DFT results

dicesium cerium hexachloride (111) [Fm3̄m], t_film = 6.1 Å | r2SCAN+D4 | computed E_g: 2.08 eV
ZrRhGa [P6̄2m] | HSE06 | computed E_g: 0.00 eV
MgCdZn2Se4 [Pmm2], In substituting for Mg, 1 in 4 | r2SCAN | ΔE_sub: 2.65 eV
MgHfNiCu (110) [F4̄3m], t_film = 6.6 Å | SG4 | WF: 3.87 eV
LaNi₂In (101̄0) [R3̄m], t_film = 7.7 Å | r2SCAN | WF: 3.01 eV
BaMn₂Ge₂ (100) [I4/mmm], t_film = 8.1 Å | PBEsol | mean NN distance: 2.556 Å | vertical distance between the film's topmost and bottommost nuclei: 5.832 Å | separation of the closest pair of atoms: 2.311 Å
Sr₂PAt [R3̄m] | PBEsol | computed largest energy gap near the Fermi level: 1.533 eV | computed electronic gap between occupied and empty levels: 1.533 eV
NiB4 [R-3m], (11-20) surface, 8.7 Å film | PBEsol | surface formation energy: 2.51 J/m2
FePdP (100) [P4/nmm], t_film = 7.2 Å | PBEsol | WF: 4.71 eV
Ta₃Nb₃S₈ [Pm] | r2SCAN | DOS near E_F (about ±0.4 eV): 0.404 states/eV per atom | ΔH_mix relative to Nb₃S₄ (P63/m) and Ta₃S₄ (P63/m): -4.527 meV atom⁻¹
Lu3TlC [Pm-3m], La substituting for Lu, 1 in 24 | r2SCAN | lattice parameter a: 4.775 Å | mean dopant-site bond length (CN = 2): 2.505 Å | ΔV_atom/V_atom: 1.573 %
ZrAuCu, (100) film, roughly 8 Å in thickness, outermost Au sites occupied by Ti | r2SCAN (remark: doubtful) | WF: 3.55 eV
Sc₃Se₂S₂ (001) [C2/m], t_film = 6.4 Å | mTASK | DOS near E_F (about ±0.2 eV): 0.363 states/eV per atom
Pd8In [I4/mmm] | r2SCAN | lattice parameter a: 8.389 Å | cell length c: 3.927 Å | volumetric mass density: 11.61 g/cc | mean NN distance: 2.776 Å | separation of the closest pair of atoms: 2.774 Å
CaMgGa₂ (110) [Fm3̄m], t_film = 9.8 Å | r2SCAN | computed E_g: 0.00 eV
InGa₃Sb₄ [Pm3̄m] | PBEsol | atomic volume: 24.3 A^3/atom
BaRhGe₃ (100) [I4mm], t_film = 4.5 Å | MACE-MPA-0 (machine-learned potential) | surface formation energy: 0.64 J/m2
Zr₂PtGa₂ (100) [P4/mbm], t_film = 6.5 Å | HISS | computed E_g: 0.00 eV
Pd2PtAu7Ag [Cm] | r2SCAN | DOS near E_F (about ±0.4 eV): 0.357 states/eV per atom | ΔH_mix relative to Pd₂Au₈Ag (C2/m) and Pd₂Pt₈Ag (C2/m): 9.096 meV atom⁻¹
SrBi₂O₆ [P6₃/mcm], neutral Liᵢ center, pure-element reservoirs, 36-atom supercell | MACE-MPA-0 (machine-learned potential) | formation enthalpy: -3.25 eV
Mg6CuZn [I4/mmm], (100) surface, 11.0 Å film | HISS (remark: doubtful: it includes the strain energy of another functional's geometry) | surface formation energy: 0.80 J/m2
delta′-Ti2N [I41/amd], Ta substituting for Ti, 1 in 20 | r2SCAN | DOS near E_F (about ±0.4 eV): 0.465 states/eV per atom
SnGe₃Te₄ [R3m], Al_Ge center, site fraction 1/12 | SG4 (remark: doubtful: it includes the strain energy of another functional's geometry) | ΔE_sub: 0.02 eV
ScHfRuCo [F-43m], Ir substituting for Co, 1 in 8 | PBEsol (remark: doubtful) | ΔE_sub: -1.29 eV
MoFe4 [I4/m], (110) surface, 13.5 Å film | r2SCAN (remark: doubtful) | WF: 3.89 eV
SnGe3Si6 [I-4m2], In substituting for Si (next to 2 Ge and 2 Si), 1 in 30 | LDA (remark: doubtful: it includes the strain energy of another functional's geometry) | ΔE_sub: 0.63 eV
MnCo (100) [Pmma], t_film = 11.6 Å | LDA | WF: 5.58 eV
RuCo3NiAg3 [P1] | PET-OMat-S (machine-learned potential) | ΔE_f: 0.32 eV per atom
Ru3Ir3Co [R3m], (11-20) surface, 5.3 Å film | PET-OMat-S (machine-learned potential) | surface formation energy: 2.79 J/m2
LaYNi4Sn2 [P-6m2], Cu substituting for Ni (next to 1 La, 4 Ni, 3 Sn and 3 Y), 1 in 16 | r2SCAN | ΔE_sub: 0.14 eV
aluminium trifluoride [Pm3̄m], neutral Heᵢ center, 64-atom supercell, Al-rich conditions | rev-vdW-DF2 (remark: doubtful: it includes the strain energy of another functional's geometry) | formation enthalpy: 0.17 eV
Ca4Au5In [P4/mmm], neutral Au-on-Ca antisite (14-fold site), 40-atom cell | HSE06 | DOS near E_F (about ±0.4 eV): 0.431 states/eV per atom